DFT results

* bixbyite In2O3 in Ia-3, Ge on In's site next to Zn on In's site, charge +1, spin 1/2, on the In site with 6 O at a mean 2.18 Å and the In site with 6 O at a mean 2.19 Å, about C1 symmetry, nucleus: In with 6 O at 2.14 to 2.26 Å, 4.71 Å from the atom with the most spin: r2SCAN on HSE06 geometries (remark: a lower, rearranged state exists) ¹¹⁵In nuclear quadrupole coupling constant 91.9 MHz, ∫(ρ↑ − ρ↓) dV over the atom's Voronoi cell -0.001 electrons